DFT results

formula; symmetry; case; theory; work function φ [eV]
PtSi4 (101); P4/nbm, tetragonal; 5.4 Å thick layer; BLYP; 4.33